Calculated properties

Crystal; Symmetry; Theory; Calculated E_gap [eV]
tetragonal Pb3Sn2SeTe4; I4/mmm; DFT-HSE06; 0.3